Calculated properties

With DFT (r2SCAN), we obtain for ordered Ta0.5Nb0.5MoAl6 in #47 a calculated bandgap of 0.00 eV.

With AM05, we obtain for MnFeSb in #189 a magnetic moment of 1.63 Bohr magnetons per atom.